formula  space group  case  method  remark  surface energy [J m-2]
La2AgAuCd  Cmmm  (221) surface  DFT (r2SCAN)  -  0.8
CuCrSnSe4  Imma  (011) surface  DFT (r2SCAN)  may be polar  0.4
lithium copper vanadium oxide Li<sub>3</sub>CuV<sub>4</sub>O<sub>12</sub>  No. 5  (22-1) surface plane  DFT (r2SCAN)  perhaps lowered by a distortion  0.7
SrGeTeO<sub>6</sub>  No. 149  (10-12) surface plane  DFT (r2SCAN)  may be polar  1.1
Rb3DyO3  C2/m  (021) surface  r2SCAN+rVV10  -  0.4
GdHg3  P63/mmc  (30-31) surface  DFT (r2SCAN)  -  0.7
intermetallic NdTh  No. 166  (01-12) surface plane  DFT (r2SCAN)  -  0.9
manganese boride MnB<sub>4</sub>  No. 229  (111) surface plane, without spin polarization  DFT (r2SCAN)  -  0.1